Computed values

crystal	space group	functional	remark	net magnetic moment μ [Bohr magnetons per atom]
Sc₂CrC₃	P6₃/mmc	DFT (PBEsol)	the magnetic order is undecided	0.00